Task: estimate the PBE0-D3(BJ) on r²SCAN+rVV10 geometries result for the reaction Si-N + HBr → Si-Br + H-N of one molecule with one Si-N bond in hydrogenated amorphous silicon carbonitride (SiCN:H) with 39% H (modelled as Si36N22C28H54) (at one 1.76 Å bond picked as typical, with the attacked Si bonded to 1 H, 1 N and 2 C, and the leaving N to 3 Si at angles of 106° and 117° to the bond) (remark: the glass is a bond-switching model; the highest of 2 saddles).
Answer: calculated transition-state band gap at Γ 5.50 eV

Task: estimate the PBE0-D3(BJ) on r²SCAN+rVV10 geometries result for the reaction P-O + H2 → P-H + H-O of one molecule with one P-O bond in B- and P-doped silica glass with B:P:Si = 3:2:14 (simulated as Si28B6P4O75) (local geometry of one site picked for a low-energy final state: 1.57 Å bond from the attacked P (4 O ligands) to the leaving O (bound to 1 P and 1 Si, 163° apart)) (remark: the glass is a bond-switching model).
Answer: calculated HOMO–LUMO gap at Γ of the initial molecule-free cell 7.81 eV, calculated Eg (supercell, Γ, pre-reaction complex) 7.85 eV and calculated Γ–Γ gap of the periodic cell in the product configuration 7.84 eV

Q: What does PBE0-D3(BJ) on r²SCAN+rVV10 geometries give for the reaction Si-C + HF → Si-F + H-C of one molecule with one Si-C bond in amorphous hydrogenated silicon carbonitride (a-SiCN:H) containing 21 at.% hydrogen (Si46N32C26H28 model) (a single 1.91 Å bond, picked for its low product energy, between the attacked Si (bound to 2 N, 2 C) and the leaving C (bound to 1 H, 3 Si, angles to the bond 84°, 114°, 122°)) (remark: the glass is a bond-switching model; this glass's gap and easiest reactions may be those of defects)?
A: The calculated HOMO–LUMO gap at Γ of the initial molecule-free cell is 3.19 eV, the calculated Eg (supercell, Γ, pre-reaction complex) is 3.16 eV, the calculated transition-state band gap at Γ is 3.17 eV and the calculated Γ–Γ gap of the periodic cell in the product configuration is 3.29 eV.

Task: estimate the PBE0-D3(BJ) on r²SCAN+rVV10 geometries result for the reaction Si-O + HF → Si-F + H-O of one molecule with one Si-O bond in organosilicate glass (SiCOH) with two methyl groups to three Si (modelled as Si27C18O45H54) (at one 1.63 Å bond picked for a low transition state, with the attacked Si bonded to 3 O and 1 C, and the leaving O to 2 Si at an angle of 134° to the bond) (remark: the glass is a bond-switching model; the highest of 2 saddles).
Answer: calculated transition-state band gap at Γ 7.88 eV